Simulation summary

- microporous SiO2 (IZA code ATO) at 313 K under a pressure of 3.4 bar: PBE-D3(BJ) energy ΔE above the quartz-type phase 8.5 kJ/mol per T
- CAN-type BPO4 at 260 K and 2.5 bar: PBE-D3(BJ) energy ΔE above the quartz-type phase 1.44 kJ/mol per T
- microporous AlPO4 (IZA code ATO) at 360 K under a pressure of 8 bar: PBE-D3(BJ) energy ΔE above the quartz-type phase 8.06 kJ/mol per T